Within r2SCAN+rVV10, the reaction Si-N + HF → Si-F + H-N of one molecule with one Si-N bond in non-crystalline SiBCN with 8 atom % H (represented by Si28B24N54C8H10) (at one 1.86 Å bond picked for a low transition state, with the attacked Si bonded to 3 N and 1 C, and the leaving N to 3 Si at angles of 107° and 119° to the bond, with the molecule beside it, before it reacts) (remark: the glass is a bond-switching model) is found to have a leaving-group distance d(Si–N_lg) at the attacked Si of 1.91 Å, a Si(attacked)–F(molecule) distance of 3.59 Å, a r(F_mol···H_transferred) of 1.01 Å and a distance between the leaving N and the transferred H of 1.53 Å.

Within r2SCAN+rVV10, the reaction Si-N + CH3OH → Si-OCH3 + H-N of one molecule with one Si-N bond in hydrogenated amorphous silicon carbonitride (SiCN:H) with 39% H (modelled as Si36N22C28H54) (at one 1.72 Å bond picked as typical, with the attacked Si bonded to 2 N and 2 C, and the leaving N to 3 Si at angles of 113° and 121° to the bond, in the product) (remark: the glass is a bond-switching model; the attacked bond doesn't fully break) is found to have a leaving-group distance d(Si–N_lg) at the attacked Si of 1.92 Å, a Si(attacked)–O(molecule) distance of 1.77 Å, a r(O_mol···H_transferred) of 2.25 Å and a distance between the leaving N and the transferred H of 1.03 Å.